Computed values

C11b WSi₂ with Cu substituted on W sites at the (114)[11̄0] symmetric tilt grain boundary, solute at the most compressed W site of the GB, 1 atom per 0.82 nm²
functional: r2SCAN
remark: not checked against measurements
E_seg relative to a substitutional site in bulk WSi₂ (negative if bound): -0.17 eV